Calculated properties

Crystal	System	Method	Remark	Result
Si–O bond cleavage in Si(OH)F<sub>2</sub>-OSiH<sub>3</sub> (a cluster model of SiO<sub>2</sub>) by HF<sub>2</sub>⁻ in aqueous solution	plus 2 explicit H2O, etchant conc. 1 M, proceeding associatively	DLPNO-CCSD(T)/CBS//B3LYP-D4 plus ωB97M-V/SMD solvation	this method missed its lab check	G(INT3, adduct) − G(separated reactants) at 25 °C 3.0 kJ/mol; Gibbs free energy change at 25 °C on going from the separated reactants to transition state 4 (breaking of the Si-O bond) 2.3 kJ/mol; relative free energy of the product complex (PC) at 25 °C, with the sum of the isolated reactants set to zero -18.9 kJ/mol
*SiH<sub>2</sub>Br<sub>2</sub> → *SiHBr<sub>2</sub> + *H on t-WSi<sub>2</sub>(112) (tetragonal phase, Si-terminated)	-	RPBE//rev-vdW-DF2	-	energy of the activated complex relative to the reactant in the gas phase 0.87 eV
gaseous GeCl(NH2)⁺	doublet, cation of: amidochlorogermanium	ωB97X-D3(BJ)	-	Ge–Cl distance 2.072 Å; Ge–N distance 1.746 Å; ∠Cl–Ge–N 118 degrees
Al–H bond cleavage in AlH(N(CH<sub>3</sub>)<sub>3</sub>)* to form Al(N(CH<sub>3</sub>)<sub>3</sub>)* and H* on Ir(111)	-	harmonic transition-state theory on rev-vdW-DF2	this method missed its lab check on barriers	log10 of the backward rate constant in site⁻¹ s⁻¹ at 300 °C and unit coverages 12.2
Mo in place of one Al atom in the top plane of the Al/Co-terminated CoAl(110) surface	-	RPBE on rescaled rev-vdW-DF2 geometries	the same calculation in rev-vdW-DF2 missed its lab check on pure metals	Mo_Al defect formation energy with chemical potentials from solid Mo and solid Al 1.45 eV; impurity segregation energy, E(this site) − E(same site type 4.1 Å deep) -0.18 eV
gas-phase reaction HfCp(NMe2)3 + H2O → HfCp(NMe2)2(OH) + HNMe2	-	CCSD(T)//PBE0-D3(BJ)	not checked against measurements	298 K reaction enthalpy -56.0 kJ/mol
polar orthorhombic (Pca21) ZrO2	(111) film at -1% biaxial strain, lowest unconstrained path found for polarization reversal in 32 formula units	HSE06 on r²SCAN+rVV10 geometries	not checked against measurements	ΔE<sub>sw</sub> (switching barrier) 40.9 meV per formula unit
CCC/Mo(321) adsorption system	-	r²SCAN+rVV10//rev-vdW-DF2	the same calculation in rev-vdW-DF2 missed its lab check	formation energy ΔE<sub>f</sub> with respect to gaseous CH<sub>4</sub> and H<sub>2</sub> 3.48 eV
amorphous TiO<sub>2</sub> film surface with an areal OH density of 4.1/nm²	tetrakis(dimethylamido)titanium adsorbed, 1.46 nm² surface unit cell	transition-state theory on r²SCAN+rVV10	not checked against measurements; one patch of a glass that a learned potential made	Arrhenius activation energy for molecular desorption (250 °C) 1.77 eV; log10 of the pre-exponential factor for molecular desorption in s⁻¹ at 250 °C 24.3; base-10 logarithm of the rate constant for desorption of the intact molecule in s⁻¹ at 150 °C 3.2; base-10 logarithm of the rate constant for desorption of the intact molecule in s⁻¹ at 250 °C 7.3; base-10 logarithm of the rate constant for desorption of the intact molecule in s⁻¹ at 350 °C 10.0; base-10 logarithm of the rate constant for desorption of the intact molecule in s⁻¹ at 450 °C 11.9
low-density amorphous structure of InGaZnO<sub>4</sub> at 5.53 grams per cubic centimetre	24 Ga atoms, no defects, quench #1	LAK on r²SCAN geometries	such values missed their lab check; a learned potential made the glass	mean absolute C_Q(⁷¹Ga) (all sites) 15.5 MHz; ⁷¹Ga QCC C_Q (mean magnitude over the 20 atoms with oxygen coordination number 4) 15.2 MHz; ⁷¹Ga QCC C_Q (mean magnitude over the 4 atoms with oxygen coordination number 5) 17.1 MHz
MgCp2 adsorbed on Si(111), with one CH3 on each top Si atom	non-dissociative adsorption, θ = 0.87 nm⁻²	HSE06-D3//r²SCAN+rVV10	not checked against measurements	adsorbate binding energy E<sub>b</sub> (more negative = stronger binding) -0.40 eV
manganese–ruthenium neutral-atom pair in isolation	lowest state found, impact parameter b = 0, vs. E<sub>cm</sub>	scalar-relativistic CCSD(T)	not checked against measurements; less sure, as one determinant describes the pair poorly	classical turning point at 3 eV 1.585 Å; classical turning point at 10 eV 1.407 Å; classical turning point at 1000 eV 0.598 Å